Simulation summary

S bulk diffusion in Mo (bcc) by RPBE (remark: the same calculation in r2SCAN missed its lab check) → energy of the substitutional S above the most stable state of S there 0.00 eV, energy of the S interstitial or interstitialcy above the most stable state of S there 2.50 eV
lateral S transport along the coincidence interface of the (111) face of Rh with the Si-terminated (111) face of 3C-SiC, 4:3 coincidence cell, rotation angle 30°, SiC strained by 0.7% and 0.7% by r2SCAN meta-GGA (remark: this method missed its lab check; an idealized interface) → energy of the substitutional S above the most stable state of S there 0.00 eV, energy of the pair of substitutional S and a vacancy on Rh sites above the most stable state of S there 0.85 eV, energy of the S interstitial or interstitialcy above the most stable state of S there 0.65 eV